We ran DFT (r2SCAN) on an O atom (bonded to 3 Ga; 2.92 Å from the defect) at an O vacancy (charge +2; the missing O was bonded to 3 Ga; nearest metals Ga at 1.6 Å, Ga at 2.0 Å, Ga at 2.1 Å, Ga at 3.6 Å and Ga at 3.6 Å) in Ga2O3 (amorphous) (remark: not checked against measurements; a learned potential made the glass; includes a lasting rearrangement of the glass; without the cell's charged background, about 0.2 eV higher per unit of positive charge; with the core hole its sign may differ) and found that its initial-state O 1s binding-energy shift (relative to its element's mean in the defect-free film) is 0.95 eV and its initial-state O 1s binding-energy shift (relative to the same atom without the defect) is -0.09 eV.

We ran DFT (r2SCAN) on an O atom (bonded to 3 In; 3.33 Å from the defect) at interstitial H (charge -1; as a hydroxyl; nearest metals Ga at 2.4 Å, Ga at 2.5 Å, Ga at 2.5 Å, In at 2.9 Å and Ga at 3.2 Å) in amorphous In-Ga oxide (In:Ga = 1:2) (remark: not checked against measurements; a learned potential made the glass; metals trap two of the electrons, and in HSE06 such forms are almost never as stable as charge +1; without the cell's charged background, about 0.2 eV higher per unit of positive charge; with the core hole its sign may differ) and found that its initial-state O 1s binding-energy shift (relative to its element's mean in the defect-free film) is -0.29 eV and its initial-state O 1s binding-energy shift (relative to the same atom without the defect) is -0.19 eV.